Compound  System  Method  Remark  C 1s binding energy (referenced to the vacuum level of the adsorbate-free surface, calibrated to one measured line) [eV]
α-cristobalite SiO2(101) with 4.9 single silanols per nm²  C atom (in C5H7NiO2; bonded to 3 H and C; one of 2 alike) of the adsorbed product of the step O-H* + Ni(acac)2 → O-Ni(acac)* + Hacac, coverage 0.61 per nm²  HSE06 ΔSCF on r2SCAN+rVV10 geometries  its lab check passed, but had no case like this; the product may have lower forms  290.83
NH2- and NH-covered beta-phase Si3N4(0001) (6.0 and 6.0 per nm², respectively)  C atom (in a molecule with no bond to the surface; bonded to H and 2 C; one of 5 alike) of intact adsorbed SiPh(OMe)3, coverage 0.67 per nm²  r2SCAN ΔSCF on r2SCAN+rVV10 geometries  its lab check passed, but had no case like this; less sure, as electrons probably drifted into a level that the hole pulls down  289.40